{"compound": "bare Ru(0001)", "system": "reaction [C5H5N]* + Ru(dmbd)(CO)3 → [C5H5N]Ru(dmbd)(CO)2* + CO (Ru(dmbd)(CO)3 = tricarbonyl(2,3-dimethylbutadiene)ruthenium) at a full inhibitor layer of pyridine (bound by pyridine → pyridine*; 2.5 per nm²), 1.57 nm² cell", "method": "r2SCAN+rVV10", "remark": "not checked against measurements", "E(adsorbed products) − E(separated reactants) [eV]": 0.56, "overall reaction energy, separated reactants to separated products [eV]": 0.79}